Calculated properties

| Crystal | Case | Method | Remark | Kinetic energy of the slab (at 0.8 fs) [eV] | Kinetic energy of the slab (at 5 fs) [eV] | Kinetic energy of the slab (at 9.2 fs) [eV] | Kinetic energy of the slab (at 13.4 fs) [eV] | Kinetic energy of the slab (at 17.7 fs) [eV] | Kinetic energy of the slab (at 21.9 fs) [eV] |
|---|---|---|---|---|---|---|---|---|---|
| uncovered TiN(100) substrate | one impact of a neutral 50 eV Ar atom, incident along the normal, aimed at a point 0.1 Å from the highest Ti atom, on a line that passes 0.10 Å from Ti 0.2 Å below the top and 0.10 Å from N 2.2 Å below the top, slab at 0 K, depths below the host's highest atom, negative above it | r²SCAN molecular dynamics | one trajectory, not a mean | 0.00 | 0.00 | 0.00 | 0.00 | 0.25 | 10.30 |